{"compound": "HfTe2(0001)/SiC(110) [F-43m] stack", "method": "r²SCAN+rVV10", "smallest cross-interface atomic separation [Å]": 3.21, "interface dipole [eV]": -0.29}
{"compound": "Mo5Si3 deposited on InAlP2(110)", "method": "DFT (r2SCAN)", "interface energy E_int [J m-2]": 1.47}
{"compound": "P21/m Ta2Se3(10-1) on P63mc AlN(11-20)", "method": "r²SCAN+rVV10 with HSE06 band edges", "remark": "this method failed a lab check: a barrier's change between two metals on one substrate", "n-type SBH [eV]": 3.55, "p-type SBH [eV]": 2.09}
{"compound": "PtTe2 deposited on Si(110)", "method": "DFT (r2SCAN)", "interface energy E_int [J m-2]": 0.51}
{"compound": "I4/mmm CaO2(001) on Pnma SrCaSn(100)", "method": "r²SCAN+rVV10", "work of separation W_sep [J m-2]": 2.43, "smallest cross-interface atomic separation [Å]": 2.10, "interface dipole [eV]": 0.88}
{"compound": "Ti2AlC deposited on InP(001)", "method": "DFT (r2SCAN)", "interface energy E_int [J m-2]": -0.32}
{"compound": "GaAs/Hg0.375Zn0.625S0.6875Se0.25Te0.0625 grown on Ge(110)", "method": "HSE06+SOC", "remark": "this method failed a lab check: barrier for electrons", "conduction band offset (Hg0.375Zn0.625S0.6875Se0.25Te0.0625 relative to GaAs) [eV]": -0.501}
{"compound": "Ru(0001) in contact with ZrSiO4(100) (zircon structure)", "method": "r²SCAN+rVV10", "film–substrate separation [Å]": 2.03}
{"compound": "HfMo2 on 4H-SiC(000-1)", "method": "DFT (r2SCAN)", "interface energy E_int [J m-2]": 0.54}
{"compound": "In(101) in contact with HfSiO4(101) (zircon structure)", "method": "r²SCAN+rVV10", "film–substrate separation [Å]": 2.50}
{"compound": "MnPS3(001) contacted by Ti(0001)", "method": "r²SCAN+rVV10 with HSE06 band edges", "remark": "this method failed a lab check: a barrier's change between two metals on one substrate", "n-type SBH [eV]": 1.34, "p-type SBH [eV]": 1.65}
{"compound": "LaLuO3(100) contacted by Zr(10-11)", "method": "r²SCAN+rVV10 with HSE06 band edges", "remark": "this method failed a lab check: a barrier's change between two metals on one substrate", "n-type SBH [eV]": 1.95, "p-type SBH [eV]": 4.61}